{"compound": "MnSc2S4", "space_group": "Fd-3m", "method": "r²SCAN", "remark": "without LO-TO splitting", "top zone-centre optical mode [cm⁻¹]": 363}
{"compound": "KScS2", "space_group": "R-3m", "method": "r²SCAN", "static relative permittivity": 13.0}
{"compound": "La2MgNiO6", "space_group": "C2/m", "method": "HSE", "electronic part of the relative permittivity (εel)": 5.33, "optical index n": 2.31, "optical birefringence": 0.022, "reflectivity below the band gap": 0.157, "αe [Å³ per formula unit]": 16.1}
{"compound": "Ti7NbN8", "space_group": "Fm-3m", "method": "r²SCAN", "ΔSC [meV]": 3.0, "relative spread of SC gap values [%]": 37, "London penetration depth λL [nm]": 40, "coherence length ξ [nm]": 23, "renormalized Sommerfeld coefficient γ0(1 + λep) [mJ/(K² mol of formula units)]": 30, "D(EF) including both spins [per eV per atom]": 0.40}
{"compound": "alpha-Mg2SiO4", "method": "HSE", "electronic part of the relative permittivity (εel)": 2.68, "optical index n": 1.64, "optical birefringence": 0.032, "reflectivity below the band gap": 0.059, "αe [Å³ per formula unit]": 6.21, "measured": "refractive index = 1.63 (forsterite, at 589 nm, single listed value), size of the birefringence = 0.035 (forsterite, at 589 nm, gamma minus alpha)"}
{"compound": "ordered Rb0.5Li0.5Br", "space_group": "Cmcm", "system": "free holes", "method": "HSE06 with spin–orbit coupling", "S at carrier concentration 1e+18 cm⁻³ and T = 900 K [uV/K]": 764, "S at carrier concentration 1e+19 cm⁻³ and T = 900 K [uV/K]": 566, "S at carrier concentration 1e+20 cm⁻³ and T = 900 K [uV/K]": 367, "S at carrier concentration 1e+21 cm⁻³ and T = 900 K [uV/K]": 170}
{"compound": "Zn2(PO4)F", "space_group": "C2/c", "method": "r²SCAN", "remark": "has imaginary modes; without LO-TO splitting", "top zone-centre optical mode [cm⁻¹]": 1136}
{"compound": "CaCuScSeS2", "space_group": "Cmcm", "system": "holes", "method": "HSE06 with spin–orbit coupling", "S at carrier concentration 1e+18 cm⁻³ and T = 600 K [uV/K]": 623, "S at carrier concentration 1e+19 cm⁻³ and T = 600 K [uV/K]": 426, "S at carrier concentration 1e+20 cm⁻³ and T = 600 K [uV/K]": 242, "S at carrier concentration 1e+21 cm⁻³ and T = 600 K [uV/K]": 94}
{"compound": "Ba3Y2O5F2", "space_group": "I4/mmm", "method": "HSE", "electronic part of the relative permittivity (εel)": 3.25, "optical index n": 1.80, "optical birefringence": 0.066, "reflectivity below the band gap": 0.082, "αe [Å³ per formula unit]": 22.3}
{"compound": "Ba2CdUO6", "space_group": "Fm-3m", "system": "free holes", "method": "HSE06 with spin–orbit coupling", "S at carrier concentration 1e+18 cm⁻³ and T = 300 K [uV/K]": 636, "S at carrier concentration 1e+19 cm⁻³ and T = 300 K [uV/K]": 439, "S at carrier concentration 1e+20 cm⁻³ and T = 300 K [uV/K]": 247, "S at carrier concentration 1e+21 cm⁻³ and T = 300 K [uV/K]": 97}
{"compound": "ThAl4C4", "space_group": "I4/m", "system": "free holes", "method": "r2SCAN with spin–orbit coupling", "remark": "The undoped crystal's own electrons and holes change the coefficient by 10 μV/K or more up to 10¹⁹ per cm³ at 300 K, up to 10²⁰ at 600 K and up to 10²⁰ at 900 K, and the second set's often at heavier doping and lower temperature too. Those values, of which some even have their sign reversed, hang on the gap, and on giving electrons and holes the same relaxation time. r2SCAN usually makes a gap too narrow. HSE06 gives these bands a gap of 0.35 eV", "maximum PF/τ at 300 K with a Seebeck coefficient of at least 100 μV/K in magnitude [×10¹⁰ W/(m K² s)]": 10}
{"compound": "B2 ZrCo", "method": "r²SCAN", "remark": "without LO-TO splitting", "top zone-centre optical mode [cm⁻¹]": 194}
{"compound": "Ba2SiS4", "space_group": "Pnma", "system": "electrons in the conduction band", "method": "HSE06 with spin–orbit coupling", "S at carrier concentration 1e+18 cm⁻³ and T = 900 K [uV/K]": -680, "S at carrier concentration 1e+19 cm⁻³ and T = 900 K [uV/K]": -482, "S at carrier concentration 1e+20 cm⁻³ and T = 900 K [uV/K]": -287, "S at carrier concentration 1e+21 cm⁻³ and T = 900 K [uV/K]": -120}
{"compound": "Sr2Co(SeO3)2Cl2", "space_group": "P21/c", "method": "HSE", "electronic part of the relative permittivity (εel)": 3.27, "optical index n": 1.81, "optical birefringence": 0.090, "reflectivity below the band gap": 0.083, "αe [Å³ per formula unit]": 21.9}
{"compound": "Zn2InSbO6", "space_group": "R3", "method": "r²SCAN", "upper limit of the phonon spectrum [cm⁻¹]": 708, "highest zone-centre LO frequency [cm⁻¹]": 706, "average phonon frequency [cm⁻¹]": 344, "ΘD from the first moment of the phonon DOS [K]": 659, "largest phonon DOS gap [cm⁻¹]": 24, "zero-point energy (ZPE) [meV/atom]": 63.9}
{"compound": "ordered GaAs0.75P0.25", "space_group": "P-43m", "system": "free holes", "method": "r2SCAN with spin–orbit coupling", "maximum PF/τ at 300 K with a Seebeck coefficient of at least 100 μV/K in magnitude [×10¹⁰ W/(m K² s)]": 7.0, "maximum PF/τ at 600 K with a Seebeck coefficient of at least 100 μV/K in magnitude [×10¹⁰ W/(m K² s)]": 32}